DFT results

Calculations on Rb2WCl2F4 (C2/m) with r2SCAN+U yield an n-type DOS effective mass of 14 m_e, an effective DOS N_c (T = 300 K) of 1.3e+21 per cm³, a ΔE to next CB (same spin) of 0.97 eV, a valence-band hole effective mass of 24 m_e, a m*_DOS,h of 11 m_e and a 300 K effective density of valence-band states N_V of 9.4e+20 per cm³.
With r2SCAN+rVV10, we obtain for Br2F5 (P-1) an n-type DOS effective mass of 15 m_e, an effective DOS N_c (T = 300 K) of 1.4e+21 per cm³, an energy separation between the two lowest conduction bands of 1.60 eV, a valence-band hole effective mass of 4.7 m_e, a m*_DOS,h of 9.9 m_e and a 300 K effective density of valence-band states N_V of 7.8e+20 per cm³.
Calculations on MgGaVO4 (P4122) with r2SCAN+U yield an n-type DOS effective mass of 4.3 m_e, an effective DOS N_c (T = 300 K) of 2.2e+20 per cm³, a ΔE to next CB (same spin) of 0.00 eV, a valence-band hole effective mass of 12 m_e, a m*_DOS,h of 7.9 m_e and a 300 K effective density of valence-band states N_V of 5.6e+20 per cm³.
Calculations on C6H6As2Cl4N2 (P-1) with r2SCAN+rVV10 yield an n-type DOS effective mass of 1.7 m_e, an effective DOS N_c (T = 300 K) of 5.7e+19 per cm³, an energy separation between the two lowest conduction bands of 0.16 eV, a valence-band hole effective mass of 5.5 m_e, a m*_DOS,h of 9.1 m_e and a 300 K effective density of valence-band states N_V of 6.9e+20 per cm³.
Calculations on AlAsO4 (I41md) with DFT (r2SCAN) yield an n-type DOS effective mass of 0.35 m_e, an effective DOS N_c (T = 300 K) of 5.1e+18 per cm³, an energy separation between the two lowest conduction bands of 2.83 eV, a valence-band hole effective mass of 1.4 m_e, a m*_DOS,h of 1.4 m_e and a 300 K effective density of valence-band states N_V of 4.3e+19 per cm³.
With r2SCAN+rVV10, we obtain for C3H7ClOSn (P21/c) an n-type DOS effective mass of 2.6 m_e, an effective DOS N_c (T = 300 K) of 1e+20 per cm³, an energy separation between the two lowest conduction bands of 0.19 eV, a valence-band hole effective mass of 4.8 m_e, a m*_DOS,h of 4.5 m_e and a 300 K effective density of valence-band states N_V of 2.4e+20 per cm³.
With r2SCAN+rVV10, we obtain for C11H15N3O3S (P-1) an n-type DOS effective mass of 3.6 m_e, an effective DOS N_c (T = 300 K) of 1.7e+20 per cm³, an energy separation between the two lowest conduction bands of 0.24 eV, a valence-band hole effective mass of 8.7 m_e, a m*_DOS,h of 7.8 m_e and a 300 K effective density of valence-band states N_V of 5.5e+20 per cm³.
Calculations on Ba2CdF6 (Immm) with DFT (r2SCAN) yield an n-type DOS effective mass of 0.60 m_e, an effective DOS N_c (T = 300 K) of 1.2e+19 per cm³, an energy separation between the two lowest conduction bands of 2.31 eV, a valence-band hole effective mass of 8.5 m_e, a m*_DOS,h of 13 m_e and a 300 K effective density of valence-band states N_V of 1.2e+21 per cm³.
Calculations on CdAl4Sb4S (R3m) with r2SCAN+rVV10 yield an n-type DOS effective mass of 0.19 m_e, an effective DOS N_c (T = 300 K) of 2.2e+18 per cm³, an energy separation between the two lowest conduction bands of 0.87 eV, a valence-band hole effective mass of 0.57 m_e, a m*_DOS,h of 1.3 m_e and a 300 K effective density of valence-band states N_V of 3.5e+19 per cm³.
With DFT (r2SCAN), we obtain for RbPuF5 (C2/c) an n-type DOS effective mass of 14 m_e, an effective DOS N_c (T = 300 K) of 1.4e+21 per cm³, a ΔE to next CB (same spin) of 0.00 eV, an absolute energy difference between the majority- and minority-spin conduction band edges of 1.04 eV, a m*_DOS,h of 15 m_e and a 300 K effective density of valence-band states N_V of 1.4e+21 per cm³.
With r2SCAN+rVV10, we obtain for Ca3GeCl8 (R-3m) an n-type DOS effective mass of 1.3 m_e, an effective DOS N_c (T = 300 K) of 3.7e+19 per cm³, an energy separation between the two lowest conduction bands of 0.73 eV, a valence-band hole effective mass of 2.3 m_e, a m*_DOS,h of 8.3 m_e and a 300 K effective density of valence-band states N_V of 6e+20 per cm³.
With r2SCAN+rVV10, we obtain for BaTeSe2 (P2/m) an n-type DOS effective mass of 0.33 m_e, an effective DOS N_c (T = 300 K) of 4.7e+18 per cm³, an energy separation between the two lowest conduction bands of 1.27 eV, a valence-band hole effective mass of 0.45 m_e, a m*_DOS,h of 0.75 m_e and a 300 K effective density of valence-band states N_V of 1.6e+19 per cm³.
With r2SCAN+rVV10, we obtain for AcIF2 (P-3m1) an n-type DOS effective mass of 1.8 m_e, an effective DOS N_c (T = 300 K) of 6.3e+19 per cm³, an energy separation between the two lowest conduction bands of 0.31 eV, a valence-band hole effective mass of 2.0 m_e, a m*_DOS,h of 4.3 m_e and a 300 K effective density of valence-band states N_V of 2.2e+20 per cm³.
With DFT (r2SCAN), we obtain for CaInTaO5 (C2/c) an n-type DOS effective mass of 0.53 m_e, an effective DOS N_c (T = 300 K) of 9.7e+18 per cm³, an energy separation between the two lowest conduction bands of 1.05 eV, a valence-band hole effective mass of 4.3 m_e, a m*_DOS,h of 8.8 m_e and a 300 K effective density of valence-band states N_V of 6.5e+20 per cm³.
With r2SCAN+U, we obtain for VSb(PO4)2 (P21/m) an n-type DOS effective mass of 6.0 m_e, an effective DOS N_c (T = 300 K) of 3.7e+20 per cm³, a ΔE to next CB (same spin) of 1.02 eV, a valence-band hole effective mass of 41 m_e, a m*_DOS,h of 14 m_e and a 300 K effective density of valence-band states N_V of 1.4e+21 per cm³.
Calculations on BaSr2OsO6(O2) (P2/m) with DFT (r2SCAN) yield an n-type DOS effective mass of 1.6 m_e, an effective DOS N_c (T = 300 K) of 4.9e+19 per cm³, an energy separation between the two lowest conduction bands of 0.32 eV, a valence-band hole effective mass of 4.9 m_e, a m*_DOS,h of 5.9 m_e and a 300 K effective density of valence-band states N_V of 3.6e+20 per cm³.